Calculated properties

Compound  Space group  System  Theory  Remark  Result
bare Cu(111)  -  Cl atom (bonded to 3 Cu of the surface; one of 3 alike) of reacted AsCl3 (split into As (on Cu) and 3 × Cl (on Cu)), coverage 1.14 per nm²  r²SCAN ΔSCF on r²SCAN+rVV10 geometries  its lab check passed, but had no case like this; other products may be lower  chlorine 2p3/2 electron binding energy below the Fermi level after calibration against a single experimental peak 198.31 eV
amorphous Si3N4 with 4.3×10¹⁴ cm⁻² NH2 and 4.3×10¹⁴ cm⁻² NH  -  H2 adsorbed on a full inhibitor layer of benzenethiol (bound by PhSH + NH2* → C6H5S* + NH3; 3.4 per nm²), 1.16 nm² cell  transition-state theory on optB88-vdW//r²SCAN+rVV10  r2SCAN+rVV10 missed its lab check on layers' densities and losses; one patch of a glass that a learned potential made; the slab has a lower form  Arrhenius activation energy for molecular desorption (250 °C) 0.00 eV; log10(k_des/s⁻¹) for molecular desorption at 150 °C 12.6; log10(k_des/s⁻¹) for molecular desorption at 250 °C 12.7; log10(k_des/s⁻¹) for molecular desorption at 350 °C 12.6; log10(k_des/s⁻¹) for molecular desorption at 450 °C 12.6
CoI2/CoAl(110) with mixed Al/Co termination  -  -  detailed balance with unit sticking on rev-vdW-DF2  this method missed its lab check on binding energies  log10(k_des/s⁻¹) at 200 °C -24.9; log10(k_des/s⁻¹) at 300 °C -17.5; log10(k_des/s⁻¹) at 400 °C -12.3
antipolar Pbca ZrO2 co-doped with 12.5% Y and 6.25% Ce on the cation sublattice and charge-compensated by 3.12% vacancies on the O sublattice  -  stress-free, one quasi-random Zr26Y4Ce2O62 cell  HSE06 on r²SCAN+rVV10 geometries  not checked against measurements; the polar phase is strongly distorted; the antipolar phase is strongly distorted  offset of the highest occupied level from that of the polar Pca2_1 phase, aligned at the anions -0.04 eV; ΔEC relative to the polar Pca21 phase (aligned at the anions) 0.05 eV
zinc-blende Si0.5Ge0.5  -  missing Ge atom (V_Ge), an ordered alloy, charge -1, spin 1/2, about Cs symmetry, nucleus: Si with 3 Ge at 2.42 to 2.46 Å, with the most spin  r²SCAN on HSE06 geometries  a lower, rearranged state exists; the state is in doubt; the ground state is unsure  spin-up minus spin-down electron count in the atom's Voronoi cell 0.255 electrons
hydrogen-passivated Si(100)-2×1 surface with a single H on every dimer atom  -  O atom (in C2H4O2; bonded to C, and to Si of the surface) of reacted acetic acid (inserted into a surface Si-Si bond), coverage 0.85 per nm²  r²SCAN+rVV10  other products may be lower  oxygen–carbon bond length 1.41 Å; O–Si(surf) bond length 1.66 Å; height above the topmost non-hydrogen atom of the adsorbate-free surface 1.2 Å
polar orthorhombic (Pca21) ZrO2 with Zn on 6.25% of the cation sites and compensating vacancies on 3.12% of the O sites  -  stress-free, one quasi-random Zr30Zn2O62 cell  GGA-PBEsol  -  mean static dielectric constant at fixed strain 27.5; static dielectric tensor component ε11 at fixed strain, with 1 along the long axis a 22.2; static dielectric tensor component ε22 at constant strain 28.1; ε33^S (static, polar axis c) 32.2
amorphous Al2O3 with 7.2 OH per nm²  -  reaction OH* + CF3COOH → O2CCF3* + H2O, 1.11 nm² cell  HSE06-D3(BJ)//r²SCAN+rVV10  not checked against measurements; one patch of a glass that a learned potential made; the slab has a lower form  reaction energy from the separated reactants to the adsorbed products -1.32 eV; ΔEr for non-interacting reactants going to non-interacting products -0.04 eV; energy of desorption of the volatile product 1.28 eV
self-trapped holes (a peroxide at charge +2) in amorphous In-Zn oxide (In:Zn = 2:1)  -  on atoms within a few Å of an O site at the top of the valence band, originally bonded to Zn at 1.91 Å, Zn at 2.13 Å, In at 2.14 Å, In at 2.18 Å, Fermi level at the conduction band minimum, against the perfect film  HSE  a learned potential made the glass; not checked against measurements, and a related check on crystals missed; one site in one model; includes a lasting rearrangement of the glass  defect formation energy E^f[X^q] for q = +2 1.90 eV
Si32P4O74 supercell representing PSG with Si/P = 8  -  reaction Si-O + HF → Si-F + H-O of one molecule with one Si-O bond, at one 1.6 Å bond picked for a low transition state, with the attacked Si bonded to 4 O, and the leaving O to 2 Si at an angle of 147° to the bond  PBE0-D3(BJ) on r²SCAN+rVV10 geometries  the glass is a bond-switching model  calculated band gap Eg at Γ of the pristine host (no molecule present) 7.85 eV
surface reaction TiCl4_ads + H_ads → TiCl3_ads + HCl_ads on Si-terminated C54-TiSi2(111)  -  -  optB88-vdW//rev-vdW-DF2  the same calculation in rev-vdW-DF2 missed its lab check  activation energy Ea (reference: reactants adsorbed separately) 1.26 eV
gas-phase dissociation CF2Cl2⁻ (much stretched) → CFCl2 + F⁻  -  -  ωB97M-V//ωB97X-D3(BJ)  not checked against measurements  E_diss at 0 K 2.23 eV
reaction Sc(MeCp)* → Sc(cyclo[C(CH2)CHCHCHCH])* + H* on Al/Sc-terminated Al3Sc(111)  -  -  rev-vdW-DF2  the barrier may be too low, as DFT didn't follow the whole path  d(C–H) at the transition state for the bond being cleaved 1.75 Å; abs(ν_imag) at the TS, rigid slab 907 cm^-1; net atomic Bader charges summed over the adsorbate in the transition state 0.30 e; ZPE difference between transition state and initial state -0.16 eV
2-atom Ru cluster on bare bixbyite In2O3(111)  -  lowest form found, including any reaction with the surface  HSE06+D3(BJ)//r²SCAN+rVV10  the same calculation in r2SCAN+rVV10 missed its lab check; it reacts with the surface, and a lower structure may well be missing; the program warned about an electronic state  per-atom dissociation energy of the supported cluster into isolated adatoms 0.12 eV; Eb = (E_slab + n E_atom − E_cluster/slab)/n 3.53 eV
the reaction CH3C(CH)C(CH2)CH2* → CH3C(C)C(CH2)CH2* + H* on Ru(10-15)  -  -  harmonic transition-state theory on rev-vdW-DF2  this method missed its lab check on barriers  log10 of the forward rate constant in s⁻¹ at 200 °C 12.6; log10 of the forward rate constant in s⁻¹ at 300 °C 12.8; log10 of the forward rate constant in s⁻¹ at 400 °C 12.9; log₁₀(k_−1/s⁻¹), reverse step, per site with θ = 1 for each reacting adsorbate, T = 300 °C 5.8
WC  P-6m2  vacancy-mediated migration of Na, on W's site, paired with a vacancy of W  r²SCAN  this method missed its lab check; may not be converged with the cell's size  activation energy for diffusion with a frozen-in vacancy concentration 2.76 eV